Simulation summary

hydroxylated α-cristobalite SiO2(101) (single silanols, 4.9 OH/nm²), reaction O-Si(SiCl3)Cl2* + glycol → O-Si(SiCl3)Cl(OCH2CH2OH)* + HCl (co-reactant's ligand exchange; following O-H* + Si2Cl6 → O-Si(SiCl3)Cl2* + HCl; the grafted Si is bonded to one O of the surface; SiCl3 = trichlorosilyl), in-plane supercell area of 1.63 nm² by r²SCAN+rVV10 → TS partial charge on the reacting Cl atom (Hirshfeld partitioning) -0.27 e, E_HOMO − E_vac of the slab after the reaction step with any gaseous product removed -7.19 eV, position of the reacted slab's lowest empty electronic state relative to E_vac after release of any product gas -1.43 eV, outward dipole of the supercell after the reaction and removal of any gaseous by-product, minus that of the pre-reaction surface 0.45 e Å